formula; space group; system; theory; remark; result
Sb-substituted InGaZnO₄ (R3m, 11.1% of the Zn sublattice, 1.4×10²¹ cm⁻³); -; crystal with Ga and Zn in separate layers, periodic array of neutral dopants, at the undoped r2SCAN lattice, a competing form, site symmetry 1; r2SCAN; not checked against measurements; "energy relative to the preferred form with site symmetry m 0.01 eV; average bond length around Sb 2.148 Å; d_min(Sb–NN) 2.053 Å; length of the longest bond between antimony and its nearest neighbours 2.375 Å; Sb off-centering distance 0.20 Å"
a free-standing (-111) film of 6 cation layers cut from monoclinic (P21/c) HfO2; -; with 2 H2O taken up on each face, doped with 2 N for O and 1 O vacancy per 44 Å² cell, dopants in the middle layers; r2SCAN+rVV10; not checked against measurements; nitrogen doping energy ΔE for film + NH₃ → doped film + H₂O 3.388 eV per N
cubic W; Pm3̄n, No. 223; dissolved Cr; RPBE on r2SCAN geometries; the same calculation in r2SCAN missed its lab check; activation energy for interstitial diffusion at equilibrium, referenced to the most stable site 6.00 eV
Si0.5Ge0.5(100), with OH on each dimer's Si and H on its Ge, on alternate sides of the row; -; "band of the antisymmetric C-H stretch of CH3 bonded to N (the higher in wavenumber of 2 such; 3 modes per cell) at the reacting site after the step O-H* + Hf(NMe2)4 → O-Hf(NMe2)3* + HNMe2, 1.2 nm² cell"; PBEsol; "one random arrangement of the alloy; the product may have lower forms"; ω_harm (intensity-weighted mean) 3012 1/cm